DFT results

Task: estimate the DFT-HSE06 result for a lutetium–fluorine defect pair (Lu_Hf–F_O) in monoclinic HfO2 in No. 14 (remark: at or just beyond a band edge in HSE06).
Answer: transition level above valence band (-1/-2) 5.79 eV and transition level below conduction band (-1/-2) -0.10 eV